Simulation summary

transition-state theory on optB88-vdW//r²SCAN+rVV10 gives dicobalt hexacarbonyl tert-butylacetylene adsorbed on a full inhibitor layer of butanethiol (bound by BuSH → C4H9S* + ½ H2; 5.7 per nm²) on bare Ru(0001) (1.57 nm² cell, gas at 10 Pa) (remark: not checked against measurements; with estimated vibrations) a log10 θ_mol,eq (fractional, non-reactive) at 250 °C of -7.1.
transition-state theory on HSE06-D3(BJ)//r²SCAN+rVV10 gives MoCl5 adsorbed on a full inhibitor layer of 3-hexyne (bound by hexyne + H* → C6H11*; 2.7 per nm²) on amorphous WO3 with 4.1 OH per nm² (a model of tungsten's native oxide) (1.46 nm² cell, gas at 10 Pa) (remark: not checked against measurements; one patch of a glass that a learned potential made; with estimated vibrations) a log10 θ_mol,eq (fractional, non-reactive) at 400 °C of -7.1.
transition-state theory on optB88-vdW//r²SCAN+rVV10 gives the reaction Mo(CO)6 → Mo(CO)5* + CO* at a full inhibitor layer of 1,2,4-triazole (bound by triazole → C2H2N3* + ½ H2; 5.6 per nm²) on bare TiN(100) (1.78 nm² cell, gas at 10 Pa) (remark: not checked against measurements; from a constrained structure, not a true saddle; its electronic state is in doubt; with estimated vibrations) a log10 k_fwd (k_fwd in s⁻¹, adsorbed reactant) at 250 °C of -32.4.
transition-state theory on rev-vdW-DF2//r²SCAN+rVV10 gives HfCl4 adsorbed on a full inhibitor layer of (dimethylamino)trimethylsilane (bound by SiMe3(NMe2) → SiC3H9* + C2H6N*; 1.1 per nm²), less one molecule per cell, on (2×1)-O/Mo(110) with 1/2 ML of O at 3-fold sites (surface cell area 1.82 nm²) (remark: not checked against measurements; with estimated vibrations) an E_a(molecular desorption, 250 °C) in the Arrhenius rate law of 2.06 eV, a common logarithm of k_des in s⁻¹ for the molecularly adsorbed species leaving intact at 150 °C of -7.2, a common logarithm of k_des in s⁻¹ for the molecularly adsorbed species leaving intact at 250 °C of -2.5 and a common logarithm of k_des in s⁻¹ for the molecularly adsorbed species leaving intact at 350 °C of 0.7.
optB88-vdW//r²SCAN+rVV10 predicts that the reaction [C4H7O2]* + HfCl4 → Cl* + [C4H7O2]HfCl3* at a full inhibitor layer of butanoic acid (bound by nPrCOOH + OH* → C4H7O2* + H2O; 5.0 per nm²) on amorphous HfO₂ with 6.7×10¹⁴ OH/cm² (surface cell area 1.19 nm²) (remark: not checked against measurements; a higher saddle may lie on the way; an unconfirmed saddle; one patch of a glass that a learned potential made) has a transition-state energy relative to the separated reactants of 0.07 eV and an E_TS − E_IS, with the adsorbed state as initial state (IS) of 0.70 eV.
transition-state theory on r²SCAN+rVV10 gives the reaction Ru(C6H6)(chd·H)* + H2 → RuH(C6H6)* + chd·H2 on amorphous Al₂O₃ with 7.2 OH per nm² after the reaction O-H* + Ru(C₆H₆)(chd) → O-Ru(C₆H₆)(chd·H)* (1.11 nm² periodic slab, gas held at 10 Pa) (remark: not checked against measurements; a higher saddle may lie on the way; a lower path may exist; one patch of a glass that a learned potential made; the slab has a lower form) a log10 of the first-order pre-exponential factor for reaction of the adsorbed species in s⁻¹ at 250 °C of 10.9 and a log10 k_fwd (k_fwd in s⁻¹, adsorbed reactant) at 250 °C of 4.4.
r²SCAN+rVV10 gives (cyclopentadienyl)tris(dimethylamido)hafnium adsorbed on a full inhibitor layer of butyltrihydroxysilane (bound by Si(nBu)(OH)3 → SiC4H11O3* + ½ H2; 5.4 per nm²), less one molecule per cell, on bare copper(111) (surface cell area 1.48 nm²) (remark: the reference layer relaxed to a lower form) a shortest Hf–H distance between the molecule and an inhibitor (Hf in the molecule, H in the inhibitor) of 3.18 Å, a z(Hf, precursor) − z(top heavy atom, undisturbed layer) of 3.6 Å and a net charge of the adsorbed molecule by Bader charge analysis of 0.01 e.
transition-state theory on optB88-vdW//r²SCAN+rVV10 predicts that the reaction Hf(MeCp)2Me2 → C14H19Hf* + H* (by C-H scission; Hf(MeCp)2Me2 = dimethylbis(methylcyclopentadienyl)hafnium) at a full inhibitor layer of aniline (bound by aniline → C6H6N* + ½ H2; 2.7 per nm²) on bare W(110) (1.48 nm² cell, gas at 10 Pa) (remark: not checked against measurements; assumes that the H is carried off; with estimated vibrations) has a log10(r_net / s⁻¹) per site at 150 °C, competing reactions neglected of -5.7, a log10(r_net / s⁻¹) per site at 250 °C, competing reactions neglected of -5.2 and a log10(r_net / s⁻¹) per site at 350 °C, competing reactions neglected of -4.9.
RPBE//r²SCAN+rVV10 gives the reaction Mo(cht)(CO)3 → Mo(cht)(CO)2* + CO* (Mo(cht)(CO)3 = tricarbonyl(cycloheptatriene)molybdenum) on bare cobalt(0001) (surface cell area 0.84 nm²) (remark: r2SCAN+rVV10 missed its lab check on barriers) an E_TS − E_IS, with the adsorbed state as initial state (IS) of 0.14 eV and a transition-state energy relative to the separated reactants of 0.32 eV.
transition-state theory on ωB97M-V//r²SCAN+rVV10 gives the reaction O-H* + Ru(EtCp)2 → O-Ru(EtCp)* + EtCpH (Ru(EtCp)2 = bis(ethylcyclopentadienyl)ruthenium) at a full inhibitor layer of (tert-butyl)(dimethylamino)dimethylsilane (bound by SiMe2(tBu)(NMe2) + H* → SiC6H15* + C2H7N; 2.1 per nm²), less one molecule per cell, on amorphous SiO2 with 4.1 OH per nm² (1.45 nm² cell, gas at 10 Pa) (remark: not checked against measurements; a higher saddle may lie on the way; an unconfirmed saddle; one patch of a glass that a learned potential made; the slab has a lower form; with estimated vibrations) a log10(r_net / s⁻¹) per site at 150 °C, competing reactions neglected of -23.4, a log10(r_net / s⁻¹) per site at 250 °C, competing reactions neglected of -19.6 and a log10(r_net / s⁻¹) per site at 350 °C, competing reactions neglected of -17.0.
r²SCAN+rVV10 gives the reaction Si-H* + Mo(NtBu)2(NMe2)2 → Si-(Mo(NtBu)2(NMe2)2·H)* (Mo(NtBu)2(NMe2)2 = bis(tert-butylimido)bis(dimethylamido)molybdenum) on Si(100)-(2×1) with H-Si-Si-H surface dimers (one H per dimer atom) (surface cell area 2.36 nm²) (remark: this method missed its lab check on barriers) an E_TS − E_IS, with the adsorbed state as initial state (IS) of 1.20 eV and a transition-state energy relative to the separated reactants of 0.52 eV.
transition-state theory on HSE06-D3(BJ)//r²SCAN+rVV10 predicts that the reaction Ru(cymene)(C6H7)* + H2 → Ru(C6H7)(H2)* + cymene (with the co-reactant's H-H bond parted) on Cu2O(100) with 5.6 bridging OH per nm² (a model of copper's native oxide), carrying the product of Ru(cymene)(chd) → C16H21Ru* + H* (by C-H scission, and then H2O leaves to the gas, taking the surface's OH with it) (1.43 nm² periodic slab, gas held at 10 Pa) (remark: not checked against measurements; a lower path may exist; crowded by its periodic images; from a constrained structure, not a true saddle; the precursor's own reaction is doubtful; with estimated vibrations) has an Arrhenius activation energy of the reaction from the adsorbed state at 250 °C of 1.70 eV and a log10 k_fwd (k_fwd in s⁻¹, adsorbed reactant) at 250 °C of -3.9.
transition-state theory on r²SCAN+rVV10 predicts that the reaction Ru(PhEt)(Et-chd·H)* + H2 → Ru(Et-chd·H)(H2)* + PhEt (with further changes of bonds, with the co-reactant's H-H bond parted) on hydroxylated monoclinic ZrO2(-111), with 4.5 bridging OH per nm², carrying the product of O-H* + Ru(PhEt)(Et-chd) → O-Ru(PhEt)(Et-chd·H)* (1.33 nm² periodic slab, gas held at 10 Pa) (remark: not checked against measurements; a lower path may exist; an unconfirmed saddle; other bonds change too; the saddle may be that of another motion; with estimated vibrations) has a log10(r_net / s⁻¹) per site at 150 °C, competing reactions neglected of -12.0, a log10(r_net / s⁻¹) per site at 250 °C, competing reactions neglected of -9.2, a log10(r_net / s⁻¹) per site at 350 °C, competing reactions neglected of -7.3 and a log10(r_net / s⁻¹) per site at 450 °C, competing reactions neglected of -6.0.
r²SCAN+rVV10 gives the reaction Ge-H* + Hf(NMe2)4 → Ge-Hf(NMe2)3* + HNMe2 (Hf(NMe2)4 = tetrakis(dimethylamido)hafnium) on Ge(100)-(2×1) with H-Ge-Ge-H surface dimers (one H per dimer atom) (surface cell area 1.28 nm²) (remark: this method missed its lab check on barriers) an E_TS − E_IS, with the adsorbed state as initial state (IS) of 0.28 eV and a transition-state energy relative to the separated reactants of -0.42 eV.
r²SCAN+rVV10 predicts that H2 adsorbed on amorphous MoO3 with 4.1 OH per nm² (a model of molybdenum's native oxide), carrying the product of O-H* + Ru(EtCp)(dmpd) → O-Ru(EtCp)* + Hdmpd (surface cell area 1.46 nm²) (remark: not checked against measurements; one patch of a glass that a learned potential made; the precursor's own reaction is doubtful) has an adsorption energy of the intact molecule, negative when bound of -0.08 eV.
transition-state theory on optB88-vdW//r²SCAN+rVV10 gives the reaction MoO2(acac)2 → C10H13MoO6* + H* (by C-H scission, with the H going to the surface's N; MoO2(acac)2 = bis(acetylacetonato)dioxomolybdenum) on bare cubic TaN(100), distorted (1.54 nm² periodic slab, gas held at 10 Pa) (remark: r2SCAN+rVV10 missed its lab check on sticking probabilities; a structure isn't fully relaxed; crowded by its periodic images; its electronic state is in doubt; other bonds change too; the adsorbed molecule has a nearly broken bond; the ideal slab's distortion is peculiar to this cell; the product can fall back, so it assumes a further step that takes 1 s; with estimated vibrations) a log10(r_net / s⁻¹) per site at 150 °C, competing reactions neglected of -5.6, a log10(r_net / s⁻¹) per site at 250 °C, competing reactions neglected of -4.7, a log10(r_net / s⁻¹) per site at 350 °C, competing reactions neglected of -4.1 and a log10(r_net / s⁻¹) per site at 450 °C, competing reactions neglected of -3.6.